Computed values

1. titanium mononitride, +1.2% uniaxial strain along [001]: PBEsol intrinsic resistivity at 300 K 15.0 μΩ·cm; vs observed: unstrained TiN (face-centred cubic, Fm-3m): resistivity 21.7 μΩ cm
2. Cu2Ca (I4/mmm): PET-MAD-S 1.6 (machine-learned potential) K0 57 GPa
3. rock-salt LuS (Fm-3m): PBEsol mean free path of electrons at 300 K 4.482 nm
4. GaIn2PAs2 (I-4m2): PBEsol (remark: doubtful: the gap is so narrow that the bands may be crossed or inverted) theoretical band-gap energy 0.05 eV